PBE+D3(BJ) run on Ti3LiS6 (P-3m1), +3% equibiaxial strain in (0001) finished: volume = 17.6 Å³ per atom
PET-OMat-S (machine-learned potential) run on PdNi3Ti2Si2 (Pmm2) finished: volume = 12.9 Å³ per atom
PBE run on beta-germanium nitride, uniaxially strained by -1.6% along [0001] finished: static dielectric constant = 10.3 [experiment: Ge3N4 (phase not stated): static permittivity = 6.5 (film)]
PBEsol run on NbTaO4 (P21/c) finished: lattice constant a = 5.712 Å, lattice constant b = 4.932 Å, lattice constant c = 5.710 Å, density = 8.014 g/cm³, mean distance to the nearest neighbour = 2.010 Å, β of the conventional cell = 119.5 °
PBEsol run on hcp hafnium finished: lattice constant a = 3.157 Å, lattice constant c = 4.989 Å, density = 13.77 g/cm³, mean distance to the nearest neighbour = 3.089 Å, shortest distance from Hf to its first shell of neighbours = 3.089 Å, longest distance from Hf to its first shell of neighbours = 3.157 Å [experiment: a = 3.188, c = 5.042 Å (HCP), density = 13.31 g/cm³ (α, hexagonal, 293 K)]
PBEsol run on β-AgI (P63mc) finished: lowest optical phonon at the zone centre (negative if imaginary) = 19.29 cm⁻¹
PBE+D3(BJ) run on Zn2AsBr (R3m) finished: lattice constant a = 4.128 Å, lattice constant c = 20.36 Å, density = 4.735 g/cm³, mean distance to the nearest neighbour = 2.443 Å
PET-OMAD-S+D3(BJ) (machine-learned potential) run on NaLiTaVO6 (R3), -2.4% biaxial strain in the (11-20) plane finished: energy relative to the unstrained cell = 8.857 meV/atom, mean in-plane stress, positive in tension = -5.895 GPa
GLLB-SC run on SnSr2S4 (Ama2), [100] axis strained by +2%, remaining dimensions unchanged finished: hole mass (harmonic mean over directions) = 1.463 m_e
SevenNet-l3i5 (machine-learned potential) run on Cu2InAlO4 (P-31m) finished: bulk modulus = 151 GPa
HSE06 run on GaInAs2 (Fdd2) (remark: doubtful: it includes the strain energy of another functional's geometry) finished: energy relative to the Pmn21 order = -7.788 meV/atom
PBE run on CdMgS2 (P3m1), uniaxially strained by -1% along [1-100] finished: lowest optical phonon at the zone centre (negative if imaginary) = 63.03 cm⁻¹, mean electronic relative permittivity = 4.895, long-wavelength refractive index (mean over directions) = 2.212
r2SCAN run on Cd4HfSnO8 (P2/m), at 2.5 GPa (remark: doubtful) finished: hole mass (harmonic mean over directions) = 2.137 m_e
PET-MAD-S 1.6+D3(BJ) (machine-learned potential) run on GaAl4As5 (Imm2), -0.5% uniaxial strain along [001] finished: volume = 22.5 Å³ per atom
revPBE run on WTi (Cmmm), -2% equibiaxial strain in (001) finished: volume = 16.1 Å³ per atom
PBEsol run on β-silicon nitride finished: theoretical band gap = 4.11 eV [experiment: Si3N4 (amorphous): band gap = 5.0 eV (approximate value)]
PBE+D2 run on ZrMo2O8 (zirconium molybdate), 2D sheet finished: electron affinity = 5.49 eV
PET-MAD-S 1.6 (machine-learned potential) run on Al3Ga3Cu2 (P-4m2) (remark: without LO-TO splitting) finished: highest zone-center phonon frequency = 306 cm⁻¹
HSE06@PBE run on In2PCl (P-6m2) finished: theoretical band gap = 1.19 eV
r2SCAN run on ZrIr4Hg (F-43m), on the lattice of ZrIr4In finished: density of states within about 0.2 eV of the Fermi level = 0.841 states/eV per atom
PET-OMat-S (machine-learned potential) run on Co3Rh3Ru2 (P3m1), +2% equibiaxial strain in (0001) finished: volume = 13.4 Å³ per atom
optB88-vdW run on Mo (Im-3m) finished: density of states within about 0.2 eV of the Fermi level = 0.650 states/eV per atom, mean Fermi velocity = 7.720 10⁵ m/s, shear modulus (Hill average) = 113.2 GPa, Young's modulus (Hill average) = 296.5 GPa, elastic constant C11 = 454.0 GPa, elastic constant C12 = 162.6 GPa [experiment: shear modulus = 117 GPa (297 K), Young's modulus = 324 GPa (wire), C11 = 463.7 GPa (bcc, 298 K), C12 = 176 GPa (bcc)]
PBEsol run on MoRe3 (P-6m2) finished: formation energy = 0.12 eV per atom
PET-OMat-S (machine-learned potential) run on VBiCa2O6 (I4/m) finished: lowest optical phonon at the zone centre (negative if imaginary) = -174.0 cm⁻¹
PBE run on Mg8S4Se3Te (P3m1) finished: mean electron effective mass = 0.23 electron masses
MACE-MPA-0 (machine-learned potential) run on Fe2Co3Ni3 (P-4m2), +2.25% biaxial strain in the (001) plane finished: energy relative to the unstrained cell = 6.137 meV/atom, mean in-plane stress, positive in tension = 3.773 GPa
rev-vdW-DF2 run on Ru2N (I41/amd) (remark: doubtful: it includes the strain energy of another functional's geometry) finished: formation energy = 0.40 eV per atom
PBE+D3(BJ) run on Ga4In4S3Se5 (P3m1), [1-100]–[0001] shear strain: +4.5% finished: mean electron effective mass = 0.12 electron masses
PBE run on B3AlP2Sb2 (Amm2) finished: density = 4.440 g/cm³, mean distance to the nearest neighbour = 2.136 Å, lattice constant a = 3.482 Å, lattice constant b = 7.446 Å, lattice constant c = 10.53 Å, mean distance from the B site to its 4 nearest neighbours = 2.183 Å
HSEsol run on SnPbBr2I2 (R3m) finished: theoretical band gap = 2.73 eV
MACE-MPA-0+D3(BJ) (machine-learned potential) run on AlGaLu2O6 (P-6m2) finished: bulk modulus = 172 GPa
rev-vdW-DF2 run on SnBr4 (tin(IV) bromide) (P-43m) finished: theoretical band gap = 1.59 eV